| Crystal | Space group | System | Method | Remark | Result |
|---|---|---|---|---|---|
| amorphous In-Ga-Zn oxide (In:Ga:Zn = 2:2:1) | - | In atom (neighbours O at 2.12, 2.13, 2.18, 2.20 and 2.34 Å; H at 1.86 Å; nearest metal In at 3.04 Å; 1.86 Å from the defect) at interstitial H (charge -1; as H on metal; nearest metals In at 1.9 Å, In at 2.0 Å, Ga at 2.6 Å, Ga at 3.1 Å and In at 3.1 Å) | HSE06 ΔSCF on r²SCAN geometries | not checked against measurements; a learned potential made the glass; usually not the lowest form at this charge; without the cell's charged background, about 0.2 eV higher per unit of positive charge | In 3d chemical shift in binding energy, referenced to the average of all In sites in the defect-free film -0.26 eV |
| missing O atom near the interface of a Si$_4$O$_5$N$_2$ film on Si(001) | - | depth 2.8 Å in a-Si$_4$O$_5$N$_2$ from interface 1, site with 2 Si bonds, Fermi level at the Si valence-band maximum, referenced to O$_2$ molecules | r²SCAN | one site in one model; not checked against measurements | ΔH$_f$ (q = +2) 7.65 eV; ΔH$_f$ (q = +1) 6.97 eV |
| HfO$_2$ | Pca2$_1$, orthorhombic | H interstitial defect (H$_{i}$), net spin moment: 1 μB for charge 0, 0 μB for charge -1, metastable defect configuration for charge 0 | r²SCAN | one charge is never the lowest (negative U); such values missed their lab check | reorganisation energy λ for q = 0, starting at the q = -1 equilibrium geometry 1.64 eV; Huang–Rhys factor for lattice relaxation after the charge-state change -1 → 0, evaluated in charge state 0 61; effective harmonic phonon energy of the q = 0 potential energy curve in the 0/-1 configuration coordinate diagram 24 meV; reorganisation energy λ for q = -1, starting at the q = 0 equilibrium geometry 2.27 eV; Huang–Rhys factor for lattice relaxation after the charge-state change 0 → -1, evaluated in charge state -1 70; effective harmonic phonon energy of the q = -1 potential energy curve in the 0/-1 configuration coordinate diagram 30 meV |
| gaseous MoSCl4⁺ | - | doublet, rearranged, cation of: tetrachlorosulfidomolybdenum | ωB97X-D3(BJ) | - | distance between Mo and S 2.178 angstrom; Mo-Cl distance (min.) 2.165 angstrom |
| bare NiAl(110) surface | - | surface Ni atom (bonded to 6 Al and 4 Ni; 0.2 Å below the surface's top heavy atom; one of 8 alike) | RPBE ΔSCF on r²SCAN+rVV10 geometries | its lab check passed, but had no case like this | Ni 2p3/2 core-level binding energy relative to E$_F$ (calibrated against one experimental peak) 852.49 eV; XPS chemical shift of Ni 2p3/2 from the substrate component -0.38 eV |
| a-Al$_2$O$_3$ with a surface OH coverage of 7.2 per nm² | - | Mo(CO)6 adsorbed on a full inhibitor layer of butylamine (bound by BuNH2 + OH* → C4H10N* + H2O; 3.6 per nm²), surface cell area 1.11 nm² | HSE06-D3(BJ)//r²SCAN+rVV10 | not checked against measurements; one patch of a glass that a learned potential made; the slab has a lower form | E$_{ads}$ of the molecule (negative = bound) -0.49 eV |
| the gas-phase reaction As(OtBu)3 → As(OH)(OtBu)2 + Me2C=CH2 | - | - | PBE0-D3(BJ) | not checked against measurements | ΔrH(298 K) 59.4 kJ mol⁻¹; ΔrS(298 K, 1 bar) 198 J/(mol K) |
| otherwise clean (001) surface of GaAs in the β2(2×4) structure | - | reaction Ga(CH3)2* → GaCH3* + CH3* (decomposition of an adsorbed fragment; the group's CH3 moves to a surface Ga atom that is two bonds from its site, and its Ga atom bonds to a surface As atom that is bonded to its site) at a threefold atom at the trench's edge and the dimer atom that it bears (Ga-CH3 and As-Ga(CH3)2), 2.55 nm² supercell | r²SCAN+rVV10 | this method missed its lab check on barriers; the surface rearranged as it relaxed | reaction barrier 1.20 eV; barrier for the reverse reaction 0.85 eV |
| α-cristobalite SiO$_2$(101) surface with 4.9 single silanol groups per nm² | - | C atom (in a molecule with no bond to the surface; bonded to 3 H and Si; one of 3 alike) of intact adsorbed trimethyl(pyrrolidino)silane, areal coverage of 0.61 per square nanometer | HSE06 ΔSCF on r²SCAN+rVV10 geometries | its lab check passed, but had no case like this | BE(C 1s) relative to E$_{vac}$ of the surface prior to adsorption (single-line experimental calibration) 289.64 eV |
| fragmentation of adsorbed Mo(PF$_3$)$_4$ into Mo(PF$_3$)$_3$ and PF$_3$ adspecies on Si-terminated t-MoSi$_2$(112) | - | - | rev-vdW-DF2 | this method missed its lab check; the surface itself rearranges | E$_a$ from the adsorbed reactant 0.35 eV |
| the reaction Rh(C2H4)2(Cp)* + O* → Rh(cyclo[CCHCHCHCH])(C2H4)2* + OH* on Rh(111) precovered with 10.2 O per nm² | - | 1.57 nm² cell | rev-vdW-DF2 | this method missed its lab check on clean surfaces' barriers; it binds differently on the clean surface; the clean surface's cell may differ in width | change in transition-state energy from the clean surface, with both energies relative to the gas 1.14 eV |
| amorphous In-Ga oxide (In:Ga = 1:5) | - | O atom (neighbours Ga at 1.86 Å (which has 4 O), Ga at 1.88 Å (5 O), Ga at 2.10 Å (5 O)), defect-free, quenched sample 2 | r²SCAN | not checked against measurements; a learned potential made the glass | O 1s BE shift (initial state only) vs. mean O BE of the defect-free film -0.11 eV |
| process e⁻ + Ni(C$_2$H$_4$)(CO) → Ni(CO)⁻ + C$_2$H$_4$ (DEA, gas phase) | - | - | ωB97M-V//ωB97X-D3(BJ) | not checked against measurements | 0 K thermochemical threshold energy 1.20 eV |
| the aqueous cleavage of the Ga-As bond of GaCl2(H2O)-AsH2 (a cluster model of GaAs) by HCl | - | 3 further explicit waters, etchant at 1 mol/L, its parts already together, a path on which the metal first binds the new group | LC-ωPBE-D3(BJ)/SMD//B3LYP-D4 | this method missed its lab check; in ωB97M-V/SMD it lies below a neighboring minimum, so is no barrier from that side; includes the metal's uptake of water; the metal may hold too few waters | Gibbs free energy of TS3 (Ga-As bond cleavage) relative to the separated reactants at 25 °C -9.2 kJ mol⁻¹ |
| BeI⁻ formation by gas-phase elimination of atomic I from BeI$_2$⁻ | - | - | ωB97M-V//ωB97X-D3(BJ) | not checked against measurements | dissociation energy at 0 K 3.13 eV |
| amorphous InGaZnO4 of low density (4.75 g/cm³) | - | Ga atom (bonded to 4 O at 1.83 to 1.89 Å), defect-free, quenched sample 6 | LAK on r²SCAN geometries | such values missed their lab check; a learned potential made the glass | ⁷¹Ga NMR quadrupolar coupling parameter C_Q -18.3 MHz |
| polar orthorhombic (Pca21) Hf0.5Zr0.5O2 with Ni on 6.25% of the cation sites and compensating vacancies on 3.12% of the O sites | - | stress-free, one quasi-random Hf15Zr15Ni2O62 cell | HSE06 on r²SCAN+rVV10 geometries | not checked against measurements | calculated E$_g$ (counting any defect levels) 4.52 eV |
| bare Cu(111) | - | tricarbonyl(cycloheptatriene)molybdenum adsorbed, 0.88 nm² cell | transition-state theory on rev-vdW-DF2//r²SCAN+rVV10 | this method missed its lab check on desorption; the adsorbed molecule has a nearly broken bond | Arrhenius activation energy for molecular desorption (250 °C) 0.80 eV; log10 of the molecular desorption rate constant in s⁻¹ at 150 °C 8.8; log10 of the molecular desorption rate constant in s⁻¹ at 250 °C 10.7; log10 of the molecular desorption rate constant in s⁻¹ at 350 °C 11.9; log10 of the molecular desorption rate constant in s⁻¹ at 450 °C 12.8 |
| reaction [Ru(NO$_3$)(H$_2$O)$_5$]²⁺ ⇌ [Ru(NO$_3$)(OH)(H$_2$O)$_4$]⁺ + H⁺ in aqueous solution | - | ligand, in any protonation state: nitrate | ωB97M-V/C-PCM//B3LYP-D4 with no outer waters and a literature proton hydration energy | the same calculation in ωB97M-V/SMD missed its lab check; a structure keeps a stray imaginary mode | ionisation constant pKa at 25 °C -9.9 |
| 3C-SiC | - | Zn dopant on a Si site (Zn$_{Si}$), defect conc. 1E20/cm³, zero charge, 2 unpaired e⁻ | r²SCAN + T-matrix and Boltzmann transport | this method missed its lab check; leaves out scattering by the defect's spin or reorientation; may not be converged in the phonon mesh; rough, as its spin state depends on the k-points | lattice thermal conductivity κ$_L$ at 200 K 264 W/mK; lattice thermal conductivity κ$_L$ at 400 K 156 W/mK; lattice thermal conductivity κ$_L$ at 600 K 114 W/mK |
| MoCl$_4$ adsorbed on H-precovered Mo(110) with 10.7 H atoms per nm² | - | supercell area of 1.12 nm² | rev-vdW-DF2 | it may split as it lands | q$_{ads}$ (Bader) -1.35 e; work-function difference between the surface with and without the adsorbate 0.07 eV; highest harmonic wavenumber of the adsorbate 317 cm⁻¹ |
| aqueous Zr-O scission with HF$_2$⁻ as the etching species (Zr(OH)$_2$F-OZr(OH)$_3$ cluster for ZrO$_2$) | - | 3 additional explicit waters, etchant concentration 1 mol/L, via initial coordination of the entering group to the metal | ωB97M-V/C-PCM//B3LYP-D4 | this method missed its lab check; includes the metal's uptake of water; the metal may hold too few waters; forms with a further bridge, which can be much lower, were left out | relative Gibbs energy of the pre-reactive complex (25 °C, separated reactants as zero) -88.0 kJ mol⁻¹; Gibbs free energy of the first transition state (Zr-F bond formation) relative to the separated reactants at 25 °C -84.2 kJ mol⁻¹; Gibbs energy change at 25 °C from the separated reactants to the first intermediate (bond uncleaved, metal bearing a new group other than water) -178.4 kJ mol⁻¹; free energy of the second transition state (formation of the Zr–F bond) relative to the isolated reactants at 25 °C -127.5 kJ mol⁻¹; Gibbs free energy change at 25 °C from the separated reactants to the second intermediate, with the bond intact and a new non-water ligand on the metal center -218.2 kJ mol⁻¹; Gibbs free energy of TS3 (Zr-O bond cleavage) relative to the separated reactants at 25 °C -147.8 kJ mol⁻¹ |
| regular network O atom close to the interface of amorphous HfO$_2$ on amorphous In$_2$O$_3$ | - | 3.0 Å into the amorphous HfO2 from interface 2, total charge +1, reaction: O-H → H on another O, sought towards the channel's middle | HISS | one path at one site in one model; not checked against measurements | E$_a$ (forward) 0.59 eV; reverse energy barrier 0.41 eV; ΔE = E$_{final}$ − E$_{initial}$ 0.18 eV |
| transition state for the gas-phase ligand-exchange reaction TaF$_5$ + BCl$_3$ → TaClF$_4$ + BCl$_2$F | - | singlet pathway, elementary step 2 of 2 | ωB97X-D3(BJ) | - | r_B–F (bond formed during the reaction) 1.45 angstrom; bond order (Mayer) of the B–F bond formed on going from reactants to products 0.80 |
| wurtzite AlN co-doped with Ca (16.7% of cation sites) and Si (16.7% of cation sites) | - | (0001) growth plane, 0% biaxial strain, disorder represented by a single quasi-random Al$_{32}$Ca$_8$Si$_8$N$_{48}$ supercell | LDA | the same calculation in r2SCAN+rVV10 missed its lab check | optical dielectric constant normal to the c-axis 4.82; ε∞ (E ∥ c) 4.95 |
| clean silicon (001) surface with a 2×1 reconstruction | - | reaction SiH2Cl2(g) → SiHCl2* + H* (dissociative adsorption; SiHCl2 goes to the Sn atom and H to the Si atom) at the two atoms of one dimer (bare Si and bare Sn), 2.36 nm² supercell | r²SCAN+rVV10 | not checked against measurements | adsorption energy before reaction (negative if bound) -0.54 eV; reaction energy at the most stable site found, from separated reactants to product -1.79 eV |
| Al$_3$Sc | Pm-3m, cubic | free-standing (100) nanofilm (thickness 1.02 nm), 5-atomic-layer slab, Al termination on both surfaces, ordered Cl overlayer adsorbed on the upper one at a coverage of 6 atoms/nm² | RPBE on rescaled r²SCAN geometries | - | density of states at the Fermi energy per conductor atom 0.333 states/(eV atom) |
| CO on Ir(111) | - | - | detailed balance with unit sticking on optB88-vdW//rev-vdW-DF2 | the same calculation in rev-vdW-DF2 missed its lab check on binding energies | log10 k$_{des}$(200 °C) in s⁻¹ -6.0; log10 k$_{des}$(300 °C) in s⁻¹ -2.3; log10 k$_{des}$(400 °C) in s⁻¹ 0.4 |
| gas-phase reaction SnH3(NH2) → SnH3 + NH2 | - | - | a collision-limit estimate on r²SCAN-D4//PBE0-D3(BJ) | not checked against measurements | log10 of the upper-bound first-order rate constant (s⁻¹) in the high-pressure limit at 200 °C -14.2; log10 of the upper-bound first-order rate constant (s⁻¹) in the high-pressure limit at 300 °C -8.7; log10 of the upper-bound first-order rate constant (s⁻¹) in the high-pressure limit at 400 °C -4.9 |
| F_ads on C54-TiSi$_2$(111) with Si termination and a preadsorbed Si areal density of 8.8 nm⁻² | - | supercell area of 1.36 nm² | rev-vdW-DF2 | - | q$_{ads}$ (Bader) -0.86 e; work-function difference between the surface with and without the adsorbate 0.13 eV; highest harmonic wavenumber of the adsorbate 619 cm⁻¹ |
| bare AlN(10-10) surface | - | ordered monolayer of the thiol C8H18S (R-SH → RS* + H*, R = octyl, H* on a surface anion) | r²SCAN+rVV10 on rev-vdW-DF2 geometries | not checked against measurements; a small difference, which magnifies errors | ΔE$_{rxn}$ per additional molecule for a coverage change from 2.59 to 3.24 nm⁻² (exothermic if negative) -3.9 eV; ΔE$_{rxn}$ per additional molecule for a coverage change from 3.24 to 4.32 nm⁻² (exothermic if negative) -3.4 eV |
| gaseous SF3Cl | - | name: chlorotrifluorosulfur | PBE0-D3(BJ)//ωB97X-D3(BJ) | this method's mean absolute error is over its lab check's limit | AEA 2.38 eV |